Calculated properties

crystal & space group & system & functional & remark & m_e* [m0] \\
\hline
ordered CdSe₀.₅S₀.₅ & Pmc2₁ & - & PBEsol & - & 0.08 \\
Zn₂PN₃ & Cmc2₁ & -2.4% uniaxial strain along [100] & r2SCAN & - & 0.34 \\
Cu₂CaSiTe₃S & Pc & - & PBEsol & doubtful & 0.88 \\
C₇Cl₅N & Pc & - & LDA & doubtful & 3.70 \\
Zn₄Mg₂S₅Te & P3 & - & PBEsol & - & 0.17 \\
C₄H₄Cl₂ & P1̄ & - & r2SCAN+D3(BJ) & - & 1.24 \\
WLiRbO₄ & P31c & - & r2SCAN & - & 0.64 \\
AgSr₂O₂I & R3̄m & - & HSE06 & - & 0.54 \\
Al₇PAs₄Sb₂ & R3m & - & PBEsol & doubtful: the gap is so narrow that the bands may be inverted & 0.34 \\
C₁₈H₁₆Cl₂N₄Pd & P1̄ & at 0.5 GPa & r2SCAN+D3(BJ) & doubtful & 7.89 \\
ordered AuAlSe₀.₅S₁.₅ & C2 & on the lattice of Ag2Al2SeS3 & PBEsol+D3 & - & 0.28 \\
Sn3P4 & P-43m & +1.6% biaxial strain in the (111) plane & LDA & - & 0.31 \\
Au₂KP & I4̄2d & +0.75% biaxial strain in the (001) plane & MGGAC & - & 0.21 \\
Pb₄MgSSe₄ & I4/m & +0.5% biaxial strain in the (001) plane & HSE06 & - & 0.21 \\
Be4ZnS5 & I-4m2 & - & HSE06 & doubtful & 0.42 \\
CdZnMg₄O₆ & C2 & - & HSE06 & - & 0.30 \\